compound; symmetry; functional; remark; result
Au2AgTeSe3Br; Cm; SCAN; doubtful; electron effective mass 0.25 m_e
SnCdLi2Br6; R3; DFT (PBEsol); -; "wavenumber of the lowest-lying optical phonon at the Brillouin zone centre (negative if imaginary) 51.53 cm⁻¹; relative permittivity ε_r (electronic contribution, averaged over directions) 4.777; zero-frequency electronic refractive index (directional average) 2.186"
Al2NbNi; P4/mmm; DFT (PBEsol); without LO-TO splitting; highest Γ-point phonon frequency 398 cm⁻¹
CrSbF6; R-3; DFT (PBEsol); without LO-TO splitting; highest Γ-point phonon frequency 556 cm⁻¹